Simulation summary

[ωB97X-D3(BJ)] gaseous WO(N(CH3)2)Cl3: magnitude of the dipole moment = 6.11 D
[scalar-relativistic r2SCAN] isolated system of one neutral aluminum atom and one neutral cobalt atom, lowest electronic state found, positive if the Co end is positive: net electric dipole at a pair distance of 1.6 Å = 0.02 D, net electric dipole at a pair distance of 1.8 Å = 0.40 D, net electric dipole at a pair distance of 2 Å = 1.03 D
[scalar-relativistic r2SCAN] isolated system of one neutral beryllium atom and one neutral rubidium atom, lowest electronic state found, positive if the Rb end is positive: net electric dipole at a pair distance of 0.35 Å = -0.67 D, net electric dipole at a pair distance of 0.4 Å = -0.93 D, net electric dipole at a pair distance of 0.45 Å = -0.82 D, net electric dipole at a pair distance of 0.5 Å = -0.60 D, net electric dipole at a pair distance of 0.6 Å = -0.08 D, net electric dipole at a pair distance of 0.7 Å = 0.32 D
[PBE0-D3(BJ)] gaseous InF3(NCMe), NCMe: acetonitrile: total dipole moment = 9.73 D, HOMO level = -9.81 eV, calculated H-L gap = 8.37 eV, zero-point correction = 136.3 kJ/mol, standard molar entropy at 298 K = 426 J/(mol K), harmonic wavenumber of the most intense infrared absorption = 603 cm⁻¹
[scalar-relativistic r2SCAN] isolated system of one neutral technetium atom and one neutral tin atom, lowest electronic state found, positive if the Sn end is positive: net electric dipole at a pair distance of 2.4 Å = -1.86 D
[PBE0-D3(BJ)] gaseous PMeCl2: total dipole moment = 2.14 D, HOMO level = -7.54 eV, calculated H-L gap = 6.50 eV, zero-point correction = 107.3 kJ/mol, standard molar entropy at 298 K = 321 J/(mol K), harmonic wavenumber of the most intense infrared absorption = 499 cm⁻¹
[ωB97M-V without VV10//ωB97X-D3(BJ)] gaseous Co(iPr-amd), name: (N,N'-diisopropylacetamidinato)cobalt: permanent electric dipole moment = 0.31 D
[scalar-relativistic r2SCAN] an isolated pair of neutral Mo and Os atoms, lowest electronic state found, positive if the Os end is positive: net electric dipole at a pair distance of 0.35 Å = -0.53 D, net electric dipole at a pair distance of 0.4 Å = -1.41 D, net electric dipole at a pair distance of 0.45 Å = -2.98 D, net electric dipole at a pair distance of 0.5 Å = -0.96 D, net electric dipole at a pair distance of 0.6 Å = -3.60 D, net electric dipole at a pair distance of 0.7 Å = 0.72 D